Calculated properties

YRh₂Si₂ [I4/mmm], r2SCAN structure | r2SCAN with spin–orbit coupling + Boltzmann transport with a constant mean free path (remark: the same calculation in r2SCAN missed its lab check) | ordinary Hall coefficient R_0 at 295 K in a weak field parallel to a (negative for electron-like carriers) 4.43 ×10⁻¹⁰ m³/C | initial slope dρ_H/dB of the ordinary Hall resistivity at 295 K for B ∥ c (negative if electron-like) 2.48 ×10⁻¹⁰ m³/C | ordinary R_H at 295 K (low-field limit, directional average, negative if electron-like) 3.78 ×10⁻¹⁰ m³/C
the reactant complex of the gas-phase protolysis TiCl4 + N2H4 → Ti(NH2NH)Cl3 + HCl, singlet | r2SCAN-D4//ωB97X-D3(BJ) (remark: not checked against measurements) | ΔH(298 K) relative to separated reactants -73.5 kJ mol⁻¹
reaction Ti(CH3CH(CH3)O)4(NH2)* → Ti(CH3CH(CH3)O)4(NH)* + H* on N/Ti-terminated TiN(100) | rev-vdW-DF2 (remark: this method missed its lab check) | energy barrier for the surface reaction from the adsorbed initial state 1.37 eV
CF₃COOH on clean α-Al₂O₃(0001), coverage 0.73 per nm², intact | HSE06-D3//r2SCAN+rVV10 (remark: not checked against measurements; at best metastable, as a reacted form is lower in r2SCAN+rVV10; a bond of the surface opens) | adsorption energy E_ads (negative = exothermic) -1.28 eV
an isolated pair of neutral Sc and Hg atoms, lowest electronic state found, relative to the separate atoms | scalar-relativistic r2SCAN (remark: not checked against measurements) | interaction energy at a separation of 1.3 Å 49.57 eV | interaction energy at a separation of 1.4 Å 33.81 eV | interaction energy at a separation of 1.5 Å 23.39 eV | interaction energy at a separation of 1.6 Å 16.13 eV | interaction energy at a separation of 1.8 Å 7.569 eV | interaction energy at a separation of 2 Å 3.378 eV
CCO(ads) → C2(ads) + O(ads) on the Ni(111) surface | rev-vdW-DF2 | length of the breaking C-O bond in the transition state 1.77 Å | magnitude of the imaginary frequency at the transition state in the rigid-slab approximation 508 1/cm | net charge on the adsorbate at the saddle point (Bader partitioning) -1.33 e | zero-point energy correction to the forward activation energy -0.09 eV
amorphous InGaZnO_x (In/Ga/Zn molar ratio 1/1/4), O atom (bonded to 4 Zn; 3.13 Å from the defect) at an O vacancy (charge 0; the missing O was bonded to 4 Zn; nearest metals Zn at 1.5 Å, Zn at 1.8 Å, Zn at 1.9 Å, Zn at 3.2 Å and Zn at 3.3 Å) | r2SCAN meta-GGA (remark: such values missed their lab check; a learned potential made the glass) | C_Q (e²qQ/h) of ¹⁷O -2.39 MHz | quadrupolar asymmetry parameter η_Q 0.36
(101) face of alpha-cristobalite SiO₂ carrying 4.9 hydroxyls per square nanometre as single silanols, C atom (in C8H19MoN2; bonded to N and 3 C; one of 2 alike) of the adsorbed product of the step O-Mo(NtBu)2(NMe2)* → O-MoH(NtBu)2* + MeN=CH2 (earlier: Mo(NtBu)2(NMe2)2 binds at O-H and loses NMe2 as HNMe2), coverage 0.61 per nm² | PBEsol ΔSCF on r2SCAN+rVV10 geometries (remark: its lab check passed, but had no case like this; the product may have lower forms) | C 1s XPS binding energy referred to the vacuum level of the surface before adsorption and calibrated to a single measured peak 291.26 eV